Computed values

r2SCAN meta-GGA predicts that a Ga atom (bonded to 4 O; 3.36 Å from the defect) at an O vacancy (charge +2; the missing O was bonded to 3 In and 1 Ga; nearest metals Ga at 2.1 Å, In at 2.4 Å, In at 2.6 Å, Ga at 3.2 Å and In at 3.3 Å) in amorphous In-Ga-O with In:Ga = 2:1 (remark: not checked against measurements; a learned potential made the glass; without the cell's charged background, about 0.2 eV higher per unit of positive charge; with the core hole its sign may differ) has an initial-state ΔBE(Ga 1s) vs. the Ga mean in the defect-free film of 0.23 eV and a Ga 1s binding energy shift in the initial-state approximation, relative to the same atom without the defect of 0.10 eV.

PBEsol ΔSCF on r²SCAN+rVV10 geometries gives an F atom (in F5Mo; bonded to Mo, and to Ti of the surface; one of 2 alike) of reacted MoF6 (split into F5Mo (on O and Ti) and F (on Ti)) on bare, unpassivated (101) surface of the anatase polymorph of TiO2 (areal coverage of 0.86 per square nanometer) (remark: not checked against measurements; other products may be lower) a F 1s core-level shift with respect to Mo-bound F in gaseous MoF6 of -2.35 eV.

r²SCAN-D4//ωB97X-D3(BJ) gives the gas-phase dissociative ionization e⁻ + GeH3(NHMe) → GeH2(NHMe) + H⁺ + 2 e⁻ (remark: not checked against measurements) a 0 K thermochemical threshold energy of 16.83 eV.

rev-vdW-DF2 gives a SiF adlayer on the Si-terminated IrSi(011) surface (axes b < a < c) (cell cross-section 1.57 nm^2) a work function at a coverage of 5.7 per nm² of 5.54 eV, an average Bader charge per adsorbate at a coverage of 5.7 nm⁻² of 0.49 e, a work function at a coverage of 6.4 per nm² of 5.84 eV, an average Bader charge per adsorbate at a coverage of 6.4 nm⁻² of 0.43 e, a work function at a coverage of 7.6 per nm² of 5.87 eV and an average Bader charge per adsorbate at a coverage of 7.6 nm⁻² of 0.33 e.